MoSiAs in P4/nmm, same cell size and shape as NbSiAs; r2SCAN; DOS near E_F (about ±0.2 eV): 0.564 states/eV per atom
ordered NiSi0.25Ge0.75 in Pm, (001) biaxial strain, ε_∥ = +2%, ε_⊥ = 0; PBEsol; DOS near E_F (about ±0.2 eV): 0.296 states/eV per atom; ΔE vs. the undeformed cell: 11.38 meV atom⁻¹; avg. in-plane stress (+ = tension): 6.887 GPa
NbSn2S5Se in P3m1; LDA; DOS near E_F (about ±0.2 eV): 0.290 states/eV per atom
CaNi2P2 in I4/mmm; PBEsol; DOS near E_F (about ±0.2 eV): 0.425 states/eV per atom; unscreened plasma energy averaged over polarisation directions: 4.720 eV; Drude plasma frequency for light polarized in the basal plane: 4.343 eV; ħω_p,c: 5.394 eV; bulk resistivity × MFP, directional mean: 11.99 10⁻¹⁶ Ω m²; in-plane ρ_0 × λ (⊥ c): 13.56 10⁻¹⁶ Ω m²